{"formula": "Q³ α-cristobalite SiO2(101) surface (4.9 SiOH nm⁻²)", "case": "band of the O-H stretch of hydrogen-bonded OH bonded to Si (2 modes per cell) at the reacting site before the step Hf-O-H* + TiCl4 → Hf-O-TiCl3* + HCl (earlier: HfCl4 binds at O-H and loses Cl as HCl, then H2O replaces the grafted group's Cl with OH, releasing HCl (three times)), cell area 1.6 nm²", "xc": "rev-vdW-DF2", "remark": "not checked against measurements", "infrared intensity per cell for polarization perpendicular to the surface [km/mol]": 440}
{"formula": "m-hafnia", "case": "(C(O)–Sn(Hf)) defect complex, at the O site with 3 Hf neighbors (average distance 2.08 Å), spin moment 1 μB in the +3 charge state and 0 μB in the +2 charge state", "xc": "DD-r2SCAN", "remark": "it has rearranged away from the named sites; one charge is never the lowest (negative U); such values missed their lab check", "FWHM at 0 K of the luminescence from electron capture by a centre of charge +3 [eV]": 0.62}